Task: estimate the rVV10 result for antimony on the tellurium site (site 2 of 3) in MgHg4Te5 (I-4m2, no. 119) (20% Sb doping).
Answer: calculated gap between filled and empty levels 0.000 eV

Q: What does GGA-PBE give for a neutral oxygen vacancy (6-fold site) in Ba2HgZnO4 (P4/mmm, no. 123) ((001) biaxial strain ε = +2% (indexed on the ordered crystal's axes), 32 atoms per cell)?
A: The mean outward shift of the defect site's first shell of neighbours is 0.096 Å and the largest shift of a host atom is 0.260 Å.

Q: What does GGA-PBE give for a (010)-oriented surface of Sn2Ge2SeTe3 (Cm, no. 8) (8.6 Å thick film)?
A: The electron affinity is 4.0 eV.

Q: What does r2SCAN meta-GGA give for a (010)-oriented surface of FeNiB2 (Pmn2_1, no. 31) (10.4 Å thick film) (remark: doubtful)?
A: The surface energy is 2.6 J/m2.

Task: estimate the DFT-LDA result for Hg2SeS (P-4m2).
Answer: lattice constant a 4.213 Å and lattice constant c 5.964 Å

Q: What does PET-MAD-S 1.6 (machine-learned potential) give for aluminum on the magnesium site in MgGa3 (P6_3/mmc, no. 194) (1 out of 6)?
A: The substitution energy is 0.7 eV.

Q: What does PET-MAD-S 1.6 (machine-learned potential) give for the (11-20) surface of K4PtPd (R-3m) (5.4 Å film)?
A: The surface energy is 0.2 J/m2.

Task: estimate the HSE06@PBE result for a (10-10)-oriented surface of wurtzite magnesium telluride (7.9 Å thick film).
Answer: calculated smallest direct gap 3.311 eV
Experiment gives bulk MgTe (β, wurtzite, P63mc) a band gap of 3.49 eV (direct).